[PET-OMat-S (machine-learned potential)] Pd2Au3CuSn6 (10-10) surface (P-3m1), t_film = 7.2 Å: surface energy γ = 0.58 J/m2
[DFT-HSE06] Pt4Pd4Bi (I4/mmm), (100) surface, 12.7 Å film: electron work function = 4.73 eV
[PET-OMat-S (machine-learned potential)] Pt2AuZn3 (110) surface (P4/mmm), t_film = 6.0 Å: surface energy γ = 1.20 J/m2
[GAM] RuB (Immm), (100) surface, 8.7 Å film (remark: doubtful: it includes the strain energy of another functional's geometry): surface energy γ = 2.63 J/m2